ordered Cd0.25Zn0.75Te (space group I-42m) | r²SCAN+rVV10 | calculated E_g (direct): 1.61 eV
ordered BaZr0.125Ti0.875O3 (space group I4mm), (100) facet | r2SCAN meta-GGA | energy of adsorption of NH3 at a metal or metalloid ion site: -1.04 eV
ordered LaTe0.75S0.25 (space group R-3m) | r2SCAN meta-GGA | bulk modulus: 62 GPa
Hf2Nb3Si4 (space group P21/c), (110) surface | RPBE | DFT-RPBE CO adsorption energy: -1.90 eV
ordered Mg0.4Cd0.2Zn0.4Se (space group Imm2), neutral V_Cd, Cd-rich | r²SCAN+rVV10 | formation energy: 3.86 eV
Al2Te4O11 (space group P21/c) | r²SCAN+rVV10 | atomic volume: 14.1 Å3/atom
magnesite (MgCO3) (space group R-3c) | G₀W₀@r²SCAN | calculated lowest direct energy gap at the G0W0 level including spin–orbit interaction: 9.58 eV | calculated minimum direct gap minus fundamental gap from G0W0 with spin-orbit coupling: 0.44 eV
Nb25S48 (space group Cm) | r2SCAN meta-GGA | atomic volume: 20.0 Å3/atom
Hg2OBr2 (space group P-1), (010) facet | HSE06, as a correction to r²SCAN | EA (HSE06): 4.58 eV | HSE06 ionisation potential (IP) for the lowest-energy facet: 7.85 eV
SbTe2F6 (space group P-1) | HSE06+D3 | calculated E_g (direct): 1.62 eV | calculated density: 4.84 g/cm³ | energy above the lowest-energy combination of other phases: 78 meV/atom
LaZnGeO (space group P4/nmm) | r2SCAN meta-GGA | atomic volume: 19.1 Å3/atom
Pb(SCN)2 (space group C2/c) | r²SCAN+rVV10 | formation energy: 0.04 eV atom⁻¹; vs observed: formation enthalpy = 115.06 kJ/mol
alpha-Hf2O(PO4)2 (space group C2/m) | r²SCAN+rVV10 | calculated E_g (direct): 5.75 eV
Sr3WO6 (space group P21/c), gap: HSE06, wavelength: 589, thickness: 500 | an independent-particle absorption spectrum (r²SCAN, shifted to HSE06's gap) | calculated absorption onset relative to the band gap: 0.37 eV | refractive index at 589 nm: 2.03 | Δn at 589 nm: 0.021
Li2BaSnSe4 (space group Ama2) | HSE06+D3 | net magnetization: 0.00 μB per atom
Pt2Cu3 (space group R-3m) | r²SCAN+rVV10 | calculated density: 14.71 g/cm³ | energy above the lowest-energy combination of other phases: 35 meV/atom | E_coh: 5.03 eV atom⁻¹ | N(E_F): 0.36 per eV per atom